When a vacancy on the N sublattice (V_N) in beta-trisilicon tetranitride (charge -2, spin 1/2, on the N site with 3 Si at a mean 1.74 Å, about Cs symmetry, nucleus: N with 3 Si at 1.70 to 1.83 Å, 1.83 Å from the atom with the most spin) is calculated with PBEsol on HSE06 geometries, the isotropic ¹⁴N hyperfine coupling a is 41.9 MHz, the axial ¹⁴N hyperfine coupling b (A∥ = a + 2b) is 2.25 MHz, the quadrupole coupling eQVzz/h of ¹⁴N is -2.26 MHz and the net spin on the atom (in its Voronoi cell) is 0.062 electrons.